LaAu2Al4Si [P4/nmm, #129] / r2SCAN / E_form: -0.67 eV atom⁻¹
Li2ScHfPd2In2 [P-4m2, #115] / r2SCAN / palladium electric field gradient (Vzz): -1.11 ×10²¹ V/m² / Pd quadrupolar asymmetry parameter ηQ: 0.71 / size of the Pd NMR quadrupolar coupling CQ: 17.7 MHz / highest NQR transition frequency for Pd: 4.92 MHz
YSc2MgRh4 [R-3m] / r2SCAN / C11: 206 GPa / C12: 99.1 GPa / C13: 99.5 GPa / C33: 197 GPa / C44: 59.5 GPa / C14: 4.1 GPa
K3Y2PuS6 [C2/m] / r²SCAN+rVV10 shifted to the HSE06 gap / calculated E_onset − Eg: 0.58 eV / photon energy at which the direct absorption coefficient reaches 10 μm⁻¹: 4.44 eV / direct absorption coefficient at 589 nm: 0.00 per μm / maximum theoretical PV efficiency for a 0.5-micrometer-thick absorber (direct absorption only): 3.6 %
Zr2Rh3Cd [P-3m1, #164] / r2SCAN / mean Bader charge on zirconium atoms: 1.69 e / mean Bader charge on rhodium atoms: -1.15 e / mean Bader charge on cadmium atoms: 0.08 e
Zr6PdGe2 [P-62m] / r2SCAN / unscreened free-electron (Drude) plasma energy: 3.06 eV / unscreened plasma energy (minimum over polarisation directions): 2.12 eV / lowest volume plasmon energy Ep: 16.04 eV / −ε′/ε″ (633 nm): 0.03 / solar absorptance αs (opaque): 42 % / luminous transmittance of a 10 nm thick film: 22 %
InSb2Se [Pm, #6] / r²SCAN+rVV10 / C44: 26.9 GPa / C55: 14.4 GPa / C66: 13.5 GPa / C15: 9.3 GPa / C25: -2.0 GPa / C35: 3.2 GPa
BaPdPt2 [R-3m] / r2SCAN / unscreened free-electron (Drude) plasma energy: 2.70 eV / unscreened plasma energy (minimum over polarisation directions): 1.44 eV / solar absorptance αs (opaque): 44 % / luminous transmittance of a 10 nm thick film: 21 % / hyperbolic bandwidth: 0.00 eV / absorptive part ε2 of the interband dielectric function averaged from 800 to 2500 nm: 31
ScVRu [Cmcm, #63] / r2SCAN / maximum ρλ over the transport axes: 29.7 ×10⁻¹⁶ Ω m²
BaLaAuTe3 [P2_1/m, #11] / r²SCAN+rVV10 / mean Bader charge on barium atoms: 1.41 e / mean Bader charge on lanthanum atoms: 1.73 e / mean Bader charge on gold atoms: -0.32 e / mean Bader charge on tellurium atoms: -0.94 e
Co5Si [Pmmn] / r2SCAN / magnetic polarization J: 1.48 T / spin polarisation P(EF): -58 %
HfZrTiAl [I-4m2, #119] / r2SCAN / atomic volume: 19.5 Å³/atom